Calculated properties

Within ωB97X-D3(BJ), gaseous GeCl4(NH3)⁻ (doublet, in loosely held pieces, anion of: amminetetrachlorogermanium) is found to have a Ge partial atomic charge (Hirshfeld) of 0.24 e, a Hirshfeld q_min(Cl) of -0.34 e, a highest net charge on an individual chlorine atom from Hirshfeld population analysis of -0.26 e, a Hirshfeld spin population on the Ge atom of 0.38, a minimum Hirshfeld spin population on any Cl atom of 0.08 and a maximum Hirshfeld spin population on a single Cl atom of 0.23.
Within ωB97X-D3(BJ), gaseous Ge(OH)(Me-amd)⁺ (doublet, cation of: (N,N'-dimethylacetamidinato)(hydroxo)germanium) is found to have a Ge partial atomic charge (Hirshfeld) of 0.63 e, a total Hirshfeld charge on the hydroxido ligand of -0.07 e, a Hirshfeld charge on the N,N'-dimethylacetamidinato ligand of 0.44 e, a Hirshfeld spin population on the Ge atom of 0.64, a sum of Hirshfeld spin populations on O and H of the hydroxo ligand of 0.15 and a Hirshfeld spin population on the N,N'-dimethylacetamidinato ligand of 0.20.
Within ωB97X-D3(BJ), gaseous GeF4(NH3)⁺ (doublet, in loosely held pieces, cation of: amminetetrafluorogermanium) is found to have a Ge partial atomic charge (Hirshfeld) of 0.81 e, a Hirshfeld q_min(F) of -0.18 e, a highest net charge on an individual fluorine atom from Hirshfeld population analysis of -0.16 e, a Hirshfeld spin population on the Ge atom of 0.00 and a Hirshfeld spin on each F of 0.00.
Within ωB97X-D3(BJ), gaseous GeHI3⁻ (doublet, anion of: triiodogermane) is found to have a Ge partial atomic charge (Hirshfeld) of 0.07 e, a H partial atomic charge (Hirshfeld) of -0.09 e, a net charge on each I atom from Hirshfeld population analysis of -0.33 e, a Hirshfeld spin population on the Ge atom of 0.30, a Hirshfeld spin population on the H atom of 0.03 and a Hirshfeld spin on each I of 0.22.
Within ωB97X-D3(BJ), gaseous GeH2I2⁺ (doublet, rearranged, cation of: diiodogermane) is found to have a Ge partial atomic charge (Hirshfeld) of 0.40 e, a net charge on each H atom from Hirshfeld population analysis of 0.02 e, a net charge on each I atom from Hirshfeld population analysis of 0.28 e, a Hirshfeld spin population on the Ge atom of 0.01, a Hirshfeld spin on each H of 0.00 and a Hirshfeld spin on each I of 0.50.
gaseous GeCl3(dmae)⁺ (doublet, rearranged, cation of: trichloro(2-dimethylaminoethoxy)germane) was studied in ωB97X-D3(BJ), where its Ge partial atomic charge (Hirshfeld) equals 0.48 e, its Hirshfeld q_min(Cl) equals -0.11 e, its highest net charge on an individual chlorine atom from Hirshfeld population analysis equals -0.05 e, its Hirshfeld spin population on the Ge atom equals 0.00 and its Hirshfeld spin on each Cl equals 0.00.
Within ωB97X-D3(BJ), gaseous GeH3(NEt2) (name: (diethylamino)germane) is found to have a Ge partial atomic charge (Hirshfeld) of 0.32 e, a least positive Hirshfeld partial charge on a single terminal hydrogen at the germanium center of -0.08 e, a max. Hirshfeld charge per terminal H on central Ge of -0.06 e and a net Hirshfeld charge on the diethylamide ligand of -0.12 e.
gaseous GeH2Cl⁺ (singlet, cation of: chlorogermyl radical) was studied in ωB97X-D3(BJ), where its Ge partial atomic charge (Hirshfeld) equals 0.79 e, its net charge on each H atom from Hirshfeld population analysis equals 0.06 e and its Cl partial atomic charge (Hirshfeld) equals 0.09 e.
Within ωB97X-D3(BJ), gaseous Ge(OMe)3⁺ (singlet, cation of: trimethoxogermanium) is found to have a Ge partial atomic charge (Hirshfeld) of 0.88 e and a net charge of each methoxo ligand from Hirshfeld analysis of 0.04 e.
Within ωB97X-D3(BJ), gaseous Ge(SH)4⁺ (doublet, cation of: tetrakis(sulfanyl)germane) is found to have a Ge partial atomic charge (Hirshfeld) of 0.35 e, a least positive Hirshfeld charge on one sulfanyl ligand of 0.09 e, a most positive Hirshfeld charge on one sulfanyl ligand of 0.23 e, a Hirshfeld spin population on the Ge atom of 0.01, a lowest Hirshfeld spin population on one sulfanyl ligand of 0.00 and a highest Hirshfeld spin population on one sulfanyl ligand of 0.50.
gaseous GeHMe2⁺ (singlet, cation of: hydridodimethylgermanium) was studied in ωB97X-D3(BJ), where its Ge partial atomic charge (Hirshfeld) equals 0.75 e, its net Hirshfeld charge on the single-atom hydrogen ligand of the central germanium equals 0.01 e and its Hirshfeld charge on each CH3 ligand equals 0.12 e.
Within ωB97X-D3(BJ), gaseous GeO(OH)2⁺ (doublet, cation of: dihydroxooxogermanium) is found to have a Ge partial atomic charge (Hirshfeld) of 0.97 e, a net Hirshfeld charge on the single-atom oxygen ligand of the central germanium of -0.03 e, a partial charge per OH ligand by Hirshfeld partitioning of 0.03 e, a Hirshfeld spin population on the Ge atom of 0.04, a Hirshfeld spin population ρ_spin of the single-atom O substituent on the central Ge of 0.94 and a Hirshfeld spin per OH ligand of 0.01.